First-principles data

Calculations on Mg2Mo4NiRh5 in I4/mmm with r2SCAN meta-GGA yield a calculated band gap of 0.0 eV. Calculations on InAlSbAs in Pmm2 (on the lattice of InGaSbAs) with sX-LDA yield a calculated band gap of 0.6 eV. With HSE12s, we obtain for V<sub>2</sub>Rh<sub>2</sub>In in I4/mmm (at the lattice parameters of Ta<sub>2</sub>Rh<sub>2</sub>In) a calculated band gap of 0.0 eV. Calculations on Ca<sub>3</sub>NbFe<sub>2</sub>S<sub>9</sub> in P-3m1 with PBEsol+DMFT yield a calculated band gap of 0.0 eV. Calculations on C<sub>26</sub>H<sub>28</sub>N<sub>4</sub>O<sub>2</sub> in P2<sub>1</sub>/c with HSE06+D3(BJ) (remark: doubtful: the cell isn't fully relaxed) yield a calculated band gap of 2.7 eV. Calculations on Cs3PSeS2 in Cc with DD-RSH-CAM yield a calculated band gap of 4.0 eV. Calculations on AgTlMnTe2 in F222 (at 2 GPa) with HSE06 hybrid DFT yield a calculated band gap of 1.4 eV. With HSE06 hybrid DFT, we obtain for Sr9Cd4Bi9 in Pbam (+1% biaxial strain in the (010) plane) a calculated band gap of 0.0 eV. With HSE06+D3, we obtain for Cd2Al2Se3Te2 in P-3m1 (+3% biaxial strain in the (0001) plane) a calculated band gap of 1.8 eV. Calculations on Ir<sub>7</sub>Hg in Fm-3m with BLYP yield a calculated band gap of 0.0 eV. Calculations on orthorhombic Ti<sub>3</sub>Sn (biaxial ε<sub>∥</sub> = -3%, (001) plane) with r2SCAN meta-GGA yield a calculated band gap of 0.0 eV. With r2SCAN meta-GGA, we obtain for CaMgAu<sub>2</sub>Si<sub>2</sub> in P-3m1 (at the lattice parameters of CaMgPd<sub>2</sub>Si<sub>2</sub>) a calculated band gap of 0.0 eV.